Computed values

| compound | space group | case | theory | remark | minimum eigenvalue of the elastic dipole tensor P(q = +1), electron chemical potential at the VBM (positive for a defect that expands the host) [eV] | middle of the three eigenvalues of the elastic dipole P, charge state q = +1, Fermi level pinned at the VBM, P > 0 for expansion [eV] | highest elastic dipole principal value for the defect with charge +1, Fermi level at the top of the valence band (expansion positive) [eV] |
|---|---|---|---|---|---|---|---|
| wurtzite AlN | P63mc, No. 186 | pair made of a H interstitial defect and a N self-interstitial, lowest-energy structure taken separately for each charge | DD-r²SCAN | not checked against measurements | 10.3 | 16.2 | 25.5 |